Simulation summary

We ran r2SCAN on Hf2Te (1 0 0) [C2/m] (15.1 Å film) and found that its mean nearest-neighbour (NN) spacing is 2.925 angstrom, its extent of the slab's atomic coordinates along the surface normal is 12.85 angstrom and its shortest nearest-neighbor distance is 2.868 angstrom.
When MgCdZnTe3 (0 1 0) [Imm2] (8.9 Å film) is calculated with HSE06, the mean nearest-neighbour (NN) spacing is 2.698 angstrom, the extent of the slab's atomic coordinates along the surface normal is 7.301 angstrom and the shortest nearest-neighbor distance is 2.611 angstrom.
We ran r2SCAN on MgPtIn (1 1 0) [F-43m] (8.9 Å film) and found that its mean nearest-neighbour (NN) spacing is 2.669 angstrom, its extent of the slab's atomic coordinates along the surface normal is 6.763 angstrom and its shortest nearest-neighbor distance is 2.651 angstrom.
We ran r2SCAN+rVV10 on a sheet of PbGe2Br6 [C2/m] (2 layers) and found that its mean nearest-neighbour (NN) spacing is 2.824 angstrom, its thickness t measured between outermost atomic centres is 9.924 angstrom and its average layer-to-layer distance is 6.413 angstrom.
We ran r2SCAN on BaAsF (0 1 0) [C2/m] (4.5 Å film) and found that its mean nearest-neighbour (NN) spacing is 2.485 angstrom, its extent of the slab's atomic coordinates along the surface normal is 2.070 angstrom and its shortest nearest-neighbor distance is 2.345 angstrom.
We ran r2SCAN on Ti4TaRu (0 1 0) [C2/m] (8.9 Å film) and found that its mean nearest-neighbour (NN) spacing is 2.571 angstrom, its extent of the slab's atomic coordinates along the surface normal is 6.831 angstrom and its shortest nearest-neighbor distance is 2.517 angstrom.
When Ti2Ta2Ru3Cu (11-20) [R3m] (8.7 Å film) is calculated with r2SCAN, the mean nearest-neighbour (NN) spacing is 2.589 angstrom, the extent of the slab's atomic coordinates along the surface normal is 6.753 angstrom and the shortest nearest-neighbor distance is 2.471 angstrom.
When ordered Sr0.5Ca1.5Zn (1 1 0) [P4mm] (7.9 Å film) is calculated with r2SCAN, the mean nearest-neighbour (NN) spacing is 3.129 angstrom, the extent of the slab's atomic coordinates along the surface normal is 5.782 angstrom and the shortest nearest-neighbor distance is 3.029 angstrom.
We ran PBEsol on La2ScInO6 (0 1 0) [P21/c] (5.7 Å film) and found that its mean nearest-neighbour (NN) spacing is 2.085 angstrom, its extent of the slab's atomic coordinates along the surface normal is 4.720 angstrom and its shortest nearest-neighbor distance is 1.949 angstrom.
When the (100) surface of MoPd7 [I4/mmm] (5.8 Å film) is calculated with r2SCAN, the mean nearest-neighbour (NN) spacing is 2.677 angstrom, the extent of the slab's atomic coordinates along the surface normal is 4.055 angstrom and the shortest nearest-neighbor distance is 2.607 angstrom.
We ran PBEsol on Au3Ge2 (1 1 0) [P-1] (8.9 Å film) and found that its mean nearest-neighbour (NN) spacing is 2.528 angstrom, its extent of the slab's atomic coordinates along the surface normal is 7.597 angstrom and its shortest nearest-neighbor distance is 2.484 angstrom.
When Sc3RhAl3Si2 (10-10) [P-62m] (5.7 Å film) is calculated with r2SCAN, the mean nearest-neighbour (NN) spacing is 2.615 angstrom, the extent of the slab's atomic coordinates along the surface normal is 4.516 angstrom and the shortest nearest-neighbor distance is 2.562 angstrom.
We ran PBEsol on CuCrS2 (11-20) [R3m] (6.9 Å film) and found that its mean nearest-neighbour (NN) spacing is 2.233 angstrom, its extent of the slab's atomic coordinates along the surface normal is 5.460 angstrom and its shortest nearest-neighbor distance is 2.181 angstrom.
When Ag2HgSiSe3Te (0 1 0) [Cm] (8.3 Å film) is calculated with HSE06, the mean nearest-neighbour (NN) spacing is 2.426 angstrom, the extent of the slab's atomic coordinates along the surface normal is 8.224 angstrom and the shortest nearest-neighbor distance is 2.206 angstrom.
We ran HSE06 on orthorhombic perovskite YScO3 (0 0 1) (8.1 Å film) and found that its mean nearest-neighbour (NN) spacing is 2.089 angstrom, its extent of the slab's atomic coordinates along the surface normal is 7.059 angstrom and its shortest nearest-neighbor distance is 2.003 angstrom.
We ran r2SCAN on Sc2TiB6 (10-10) [P6/mmm] (13.9 Å film) and found that its mean nearest-neighbour (NN) spacing is 1.965 angstrom, its extent of the slab's atomic coordinates along the surface normal is 12.66 angstrom and its shortest nearest-neighbor distance is 1.609 angstrom.
When the (110) surface of CdSn3Te4 [P4/mmm] (12.4 Å film) is calculated with r2SCAN, the mean nearest-neighbour (NN) spacing is 2.956 angstrom, the extent of the slab's atomic coordinates along the surface normal is 9.577 angstrom and the shortest nearest-neighbor distance is 2.909 angstrom.
When the (010) surface of SrY2Ni4Ga2 [C2/m] (6.1 Å film) is calculated with r2SCAN, the mean nearest-neighbour (NN) spacing is 2.500 angstrom, the extent of the slab's atomic coordinates along the surface normal is 4.920 angstrom and the shortest nearest-neighbor distance is 2.298 angstrom.
We ran HSE06 on the (11-20) surface of KYO2 [P63/mmc] (5.1 Å film) and found that its mean nearest-neighbour (NN) spacing is 2.259 angstrom, its extent of the slab's atomic coordinates along the surface normal is 4.634 angstrom and its shortest nearest-neighbor distance is 2.135 angstrom.
We ran HSE06 on ordered Cd0.4Zn0.6Se (11-20) [R3m] (4.1 Å film) and found that its mean nearest-neighbour (NN) spacing is 2.426 angstrom, its extent of the slab's atomic coordinates along the surface normal is 2.704 angstrom and its shortest nearest-neighbor distance is 2.380 angstrom.
When the (001) surface of Au6Cu5In [P2/m] (19.9 Å film) is calculated with r2SCAN, the mean nearest-neighbour (NN) spacing is 2.663 angstrom, the extent of the slab's atomic coordinates along the surface normal is 17.96 angstrom and the shortest nearest-neighbor distance is 2.630 angstrom.
We ran r2SCAN on Ti5IrGa2 (1 0 0) [I4/mmm] (6.8 Å film) and found that its mean nearest-neighbour (NN) spacing is 2.658 angstrom, its extent of the slab's atomic coordinates along the surface normal is 5.154 angstrom and its shortest nearest-neighbor distance is 2.541 angstrom.
When K2OsO2Cl4 (1 0 1) [I4/mmm] (10.8 Å film) is calculated with HSE06, the mean nearest-neighbour (NN) spacing is 2.282 angstrom, the extent of the slab's atomic coordinates along the surface normal is 8.596 angstrom and the shortest nearest-neighbor distance is 1.720 angstrom.
When a film with its surfaces parallel to the (11-20) planes of Co3Cu (about 7 Å thick ({110} on the underlying cubic axes), with Pd for the outermost Cu) is calculated with PBEsol, the mean nearest-neighbour (NN) spacing is 2.376 angstrom, the thickness t measured between outermost atomic centres is 6.472 angstrom and the first-neighbor distance from a substitutional site to the film's host atoms is 2.525 angstrom.
We ran HSE06 on Cs2SrSn2Se4 (0 1 0) [C2/m] (4.2 Å film) and found that its mean nearest-neighbour (NN) spacing is 2.817 angstrom, its extent of the slab's atomic coordinates along the surface normal is 3.826 angstrom and its shortest nearest-neighbor distance is 2.553 angstrom.
We ran r2SCAN on PtAg5 (10-10) [P-62m] (17.0 Å film) and found that its mean nearest-neighbour (NN) spacing is 2.809 angstrom, its extent of the slab's atomic coordinates along the surface normal is 15.65 angstrom and its shortest nearest-neighbor distance is 2.776 angstrom.
We ran r2SCAN on the (10-10) surface of ScAuIn [P63/mmc] (16.5 Å film) and found that its mean nearest-neighbour (NN) spacing is 2.800 angstrom, its extent of the slab's atomic coordinates along the surface normal is 14.92 angstrom and its shortest nearest-neighbor distance is 2.620 angstrom.
We ran r2SCAN on Au2Pd3Sn2 (0 0 1) [C2/m] (13.0 Å film) and found that its mean nearest-neighbour (NN) spacing is 2.721 angstrom, its extent of the slab's atomic coordinates along the surface normal is 11.47 angstrom and its shortest nearest-neighbor distance is 2.687 angstrom.
We ran PBEsol on CaGeO3 perovskite (0 0 1) [Pnma] (5.3 Å film) and found that its mean nearest-neighbour (NN) spacing is 1.908 angstrom, its extent of the slab's atomic coordinates along the surface normal is 4.446 angstrom and its shortest nearest-neighbor distance is 1.757 angstrom.
When NiCuAl3 (11-20) [R3m] (5.5 Å film) is calculated with r2SCAN, the mean nearest-neighbour (NN) spacing is 2.414 angstrom, the extent of the slab's atomic coordinates along the surface normal is 4.262 angstrom and the shortest nearest-neighbor distance is 2.327 angstrom.
When Ba2HgSb2 (1 0 0) [Cmc21] (7.3 Å film) is calculated with HSE06, the mean nearest-neighbour (NN) spacing is 3.062 angstrom, the extent of the slab's atomic coordinates along the surface normal is 6.693 angstrom and the shortest nearest-neighbor distance is 2.707 angstrom.
When Tl2ZnSiTe4 (1 0 0) [I-42m] (16.7 Å film) is calculated with HSE06, the mean nearest-neighbour (NN) spacing is 2.770 angstrom, the extent of the slab's atomic coordinates along the surface normal is 15.60 angstrom and the shortest nearest-neighbor distance is 2.507 angstrom.